Ni8Si (I4/mmm), V_Ni⁰ (next to 11 Ni and 1 Si), periodic cell with 27 atoms / PBEsol / density of states within about 0.4 eV of the Fermi level 1.440 states/eV per atom / spin polarisation near the Fermi level -25.55 % / net spin moment of the cell 5.954 μB / largest spin moment on one atom 0.324 μB
KCd4As3 (R-3m) / PBEsol / density of states within about 0.4 eV of the Fermi level 0.087 states/eV per atom
ScRu2Ge2 (I4/mmm) / LAK / density of states within about 0.4 eV of the Fermi level 0.509 states/eV per atom
VW3N4 (Pmm2) / PBEsol / density of states within about 0.4 eV of the Fermi level 0.501 states/eV per atom
La8GeP3Te4 (R-3m), S substituting for Te (site 1 of 2), 1 in 8 / r2SCAN / density of states within about 0.4 eV of the Fermi level 0.359 states/eV per atom
Ca2LaAlN (P4/mmm) / TM / density of states within about 0.4 eV of the Fermi level 0.805 states/eV per atom
Ba3Nb2TiO9 (P-3m1) / SG4 / density of states within about 0.4 eV of the Fermi level 0.230 states/eV per atom
Mg3AgIn12 (P4/mmm), V_In⁰ (site 3 of 5), periodic cell with 32 atoms / HSE06 / density of states within about 0.4 eV of the Fermi level 0.388 states/eV per atom